With r2SCAN, we obtain for Ba2Nb2O5 in P4/nmm a cell volume per atom of 15.3 Å³ per atom. With r2SCAN+U, we obtain for Cu3Be2O5 in P42/mmc a cell volume per atom of 9.1 Å³ per atom. Calculations on Os3W in P63/mmc with r2SCAN yield a cell volume per atom of 14.4 Å³ per atom. With HSE06, we obtain for Al25LaO38 in P-6m2 a cell volume per atom of 9.2 Å³ per atom. With r2SCAN, we obtain for Na3Mn2P3 in Imma a cell volume per atom of 19.7 Å³ per atom. Calculations on As2BeO6 in P-31m with HSE06 yield a cell volume per atom of 8.7 Å³ per atom. Calculations on CaNb2S6 in P1 with r2SCAN yield a cell volume per atom of 21.8 Å³ per atom. Calculations on MnCoIrSi in F-43m with r2SCAN yield a cell volume per atom of 12.7 Å³ per atom.